First-principles data

Task: estimate the PBE result for Fe2CoPt3Ni2 (space group Pmm2).
Answer: formation energy -0.2 eV/atom

Q: What does PET-OMAD-S (machine-learned potential) give for K5 Rb1 S6 (space group Amm2)?
A: The formation energy is -1.0 eV/atom.

When N1 W1 (phase not stated) is measured, the formation enthalpy is -24 kJ/mol.
Q: What does revPBE give for N1 W1 (space group P6_3/mmc) (remark: doubtful: it includes the strain energy of another functional's geometry)?
A: The formation energy is 0.0 eV/atom.

Q: What does PBE give for In4 P1 Sb3 (space group P-43m)?
A: The formation energy is -0.1 eV/atom.

Task: estimate the PET-OMAD-S (machine-learned potential) result for La1 Mg3 Si2 (space group P6/mmm).
Answer: formation energy -0.2 eV/atom

Task: estimate the PBEsol result for L21 TaFe2Al.
Answer: formation energy -0.5 eV/atom

Task: estimate the PBEsol result for Ge2 O8 Si1 Sn1 (space group Pm).
Answer: formation energy -2.0 eV/atom

Experimentally, Pb2Bi2Te5 (P-3m1) has a formation enthalpy of -225 kJ/mol.
Q: What does SCAN give for Pb2Bi2Te5 (space group R3m) (remark: doubtful: it includes the strain energy of another functional's geometry)?
A: The formation energy is -0.2 eV/atom.

When HfO2 (phase not stated) is measured, the formation enthalpy is -1110 kJ/mol.
Task: estimate the PBEsol result for cubic HfO2 (space group Fm-3m).
Answer: formation energy -3.5 eV/atom

Task: estimate the PBEsol result for Na2TaNbO6 (space group Pmm2).
Answer: formation energy -2.6 eV/atom

Q: What does r²SCAN give for Hf1 O6 Sr2 Zr1 (space group I4/m) (remark: doubtful: it includes the strain energy of another functional's geometry)?
A: The formation energy is -3.7 eV/atom.

Q: What does r²SCAN give for Ag4 Br3 Cl1 (space group Pm-3m)?
A: The formation energy is -0.6 eV/atom.

Q: What does PBE give for NbSiGeC (space group R3m)?
A: The formation energy is 0.3 eV/atom.

Q: What does RPBE give for HfSnO4 (space group P-4m2) (remark: doubtful: it includes the strain energy of another functional's geometry)?
A: The formation energy is -2.3 eV/atom.

Task: estimate the r²SCAN result for Al1 Ga3 In1 Sb5 (space group Imm2) (remark: doubtful: it includes the strain energy of another functional's geometry).
Answer: formation energy -0.2 eV/atom

Measurements on ZrO2 (baddeleyite, P21/c) find a formation enthalpy of -258.2 kcal/mol.
Task: estimate the PBEsol result for cubic ZrO2 (space group Fm-3m).
Answer: formation energy -3.5 eV/atom